Computed values

Crystal  Space group  System  Functional  Remark  A_iso(¹³⁹La) [MHz]  Anisotropic ¹³⁹La hyperfine coupling constant b (A∥ = a + 2b) [MHz]
hexagonal La2O3  P-3m1  N on O's site next to N on O's site, charge -1, spin 1/2, on the O site with 6 La at a mean 2.73 Å and the O site with 4 La at a mean 2.39 Å, about Cs symmetry, nucleus: La with 2 N at 2.34 to 2.78 Å and 5 O at 2.37 to 2.83 Å, 2.78 Å from the atom with the most spin, mean of 2 alike  HSE06 hybrid DFT  this charge is never the stable one; the isotropic part lacks core polarization  -3.39  9.51